Ca₃Mg₂Al intermetallic (space group P4/mmm, no. 123), (110) face, 8.1 Å film by LDA => density of states within about 0.2 eV of the Fermi energy 0.934 states/eV per atom
Ni₃In₂ intermetallic (space group P6₃/mmc, no. 194), (101̄1) face, 8.5 Å film by HSE06 => density of states within about 0.2 eV of the Fermi energy 0.350 states/eV per atom